Computed values

- PtZn8 (I4/mmm): PET-OMAD-S (machine-learned potential) lowest Γ-point phonon frequency excluding acoustic modes (imaginary reported as negative) 78.30 cm^-1
- ReCo2Ge (Fm-3m): SevenNet-l3i5 (machine-learned potential) lowest Γ-point phonon frequency excluding acoustic modes (imaginary reported as negative) 90.92 cm^-1
- Sr2Pt2SiGe5 (Amm2): MACE-MPA-0 (machine-learned potential) lowest Γ-point phonon frequency excluding acoustic modes (imaginary reported as negative) 67.17 cm^-1
- Ta3TiW2Pt2 (I4mm): MACE-MPA-0 (machine-learned potential) lowest Γ-point phonon frequency excluding acoustic modes (imaginary reported as negative) -69.24 cm^-1
- H8Fe3P2O12 (P21/c): CHGNet 0.3.0 (machine-learned potential) lowest Γ-point phonon frequency excluding acoustic modes (imaginary reported as negative) 57.46 cm^-1
- Ga2ScB3N6 (P-62m): PET-OMat-S+D3(BJ) (machine-learned potential) (remark: doubtful: it relaxed to a cell whose proportions differ from the given one's by over 8%) lowest Γ-point phonon frequency excluding acoustic modes (imaginary reported as negative) -361.4 cm^-1
- RePt3 (P63/mmc): SevenNet-0 (machine-learned potential) lowest Γ-point phonon frequency excluding acoustic modes (imaginary reported as negative) -38.73 cm^-1
- Co2PdSi2 (P4/mbm): MACE-MPA-0 (machine-learned potential) lowest Γ-point phonon frequency excluding acoustic modes (imaginary reported as negative) 56.88 cm^-1